compound, space group, case, theory, remark, result
β-Si3N4, -, "As atom occupying a N lattice site (As_N), 3-fold Si-coordinated N site, mean distance 1.74 Å, total magnetic moment 1 μB for q = -1 and 0 μB for q = -2, metastable configuration for q = -1", HSE06, one charge is never the lowest (negative U), total mass-weighted distortion ΔQ (-1/-2) 2.11 amu^½ Å; maximum atomic displacement between charge states -1 and -2 0.31 Å
gas-phase reaction NiCl2 → NiCl + Cl, -, -, optB88-vdW//PBE0-D3(BJ), -, enthalpy of reaction at 298 K 373.7 kJ mol⁻¹
"methylated amorphous SiO2 (a model of SiOCH), with 2.8 Si-CH3 and 1.4 OH per nm²", -, "reaction O-H* + Ru(PhEt)(Et-chd) → O-Ru(PhEt)(Et-chd·H)* (Ru(PhEt)(Et-chd) = (1-ethyl-1,4-cyclohexadiene)(ethylbenzene)ruthenium) at a full inhibitor layer of (dimethylamino)trimethylsilane (bound by SiMe3(NMe2) + H* → SiC3H9* + C2H7N; 0.7 per nm²), 1.45 nm² cell, gas at 10 Pa", transition-state theory on HSE06-D3(BJ)//r2SCAN+rVV10, "not checked against measurements; a spectator ligand has slipped on or left its metal; crowded by its periodic images; one patch of a glass that a learned potential made; the product can fall back, so it assumes a further step that takes 1 s; the slab may have a lower form; with estimated vibrations", "log10 of the net rate per site in s⁻¹ at 150 °C, for this reaction in the absence of competing ones -19.8; log10 of the net rate per site in s⁻¹ at 250 °C, for this reaction in the absence of competing ones -17.2; log10 of the net rate per site in s⁻¹ at 350 °C, for this reaction in the absence of competing ones -16.9"
non-crystalline Ga2O3, -, "Ga atom (bonded to 5 O; 3.43 Å from the defect) at an O vacancy (charge 0; the missing O was bonded to 3 Ga; nearest metals Ga at 1.3 Å, Ga at 1.8 Å, Ga at 1.9 Å, Ga at 3.2 Å and Ga at 3.4 Å)", r2SCAN, such values missed their lab check; a learned potential made the glass; includes a lasting rearrangement of the glass, C_Q(⁷¹Ga) -15.4 MHz; ηQ 0.18
cubic Al, Fm-3m, "Si_Al-H_i pair, 108-site supercell, pair separation 4.36 Å, 1 common host neighbor, H coordinated by 4 Al", r2SCAN, -, excess relaxation volume of the pair over the two separated defects combined 0.0 Å3; max. displacement of a matrix atom 0.16 Å; partial charge on silicon from Bader analysis -1.69 e; minimum Si-Al distance 2.72 Å; off-center displacement of Si 0.04 Å; partial charge on hydrogen from Bader analysis -1.17 e
p(2×2)-reconstructed clean Ge(100) with buckled dimers, -, "one impact of a neutral 25 eV Ar atom, incident along the normal, on a line that passes 0.78 Å from Ge 3.0 Å below the top and 1.28 Å from Ge 4.4 Å below the top, slab at 0 K, at the moment of the greatest force on the projectile", r2SCAN+rVV10 on r2SCAN geometries, "not checked against measurements; one trajectory, not a mean", PE vs. resting slab + distant projectile 13.20 eV
a shorted capacitor of polar (Pca21) Hf0.5Zr0.5O2 (001) between RuAl(110) electrodes, -, "6 cation planes thick, ordered alloy, CsCl-type RuAl strained to fit the film, abrupt single-domain model, polarization counted from cubic fluorite", PBEsol on r2SCAN+rVV10 geometries, not checked against measurements; the film is so thin that its interfaces distort its middle, out-of-plane electric field in the film (negative when opposite to the polarization) -0.7 MV/cm
interstitial F in amorphous In-Ga-Zn oxide (In:Ga:Zn = 1:3:2), -, "at a site where it rests at charge -1 as a fluoride ion, with F bonded to Zn at 2.04 Å, In at 2.22 Å, In at 2.23 Å, Fermi level at the conduction band minimum, against ½F2", DD-PBE0, a learned potential made the glass; not checked against measurements; one site in one model, formation energy in charge state -1 -4.03 eV
the gas-phase dissociative ionization e⁻ + TaF5(AsH3) → TaF5⁺ + AsH3 + 2 e⁻, -, -, B2GP-PLYP-D3(BJ)//ωB97X-D3(BJ), not checked against measurements, thermochemical threshold at 0 K 13.96 eV
aqueous Si–Ge cleavage reaction between HF2⁻ and Si(OSiH3)(GeH3)2-GeH3 (a molecular model of SiGe with a native oxide overlayer), -, "3 extra explicit H2O, [etchant] = 1 M, associative pathway", LC-ωPBE-D3(BJ)/SMD//B3LYP-D4, this method missed its lab check, "fourth transition-state free energy with respect to infinitely separated reactants (2 hydrogen transfers, 25 °C) 77.7 kJ mol⁻¹; relative Gibbs energy of the post-reaction complex (25 °C, separated reactants as zero) -59.6 kJ mol⁻¹"
diamond cubic Si, -, "substitutional Mg atom (Mg_Si), ground-state structure at each charge state q", HSE06, -, "lowest eigenvalue of the elastic dipole tensor in charge state -1, with the Fermi level at the VBM (positive for lattice expansion) 2.2 eV; P2 (principal elastic dipole components ordered P1 ≤ P2 ≤ P3, positive = expansive), q = -1, EF = E_VBM 9.1 eV; maximum eigenvalue of the elastic dipole tensor Pij for q = -1 and EF = E_VBM (positive = expansive) 9.1 eV"
"Si DB (back bonds: 2 Si, 1 O) + H near the SiO2/Si(001) interface", -, at a depth of 1.3 Å in the Si from interface 1, HSE06, one site in one model; shallow levels aren't counted; a lower structure may be missing, most stable charge state over the full Si bandgap 0.00 e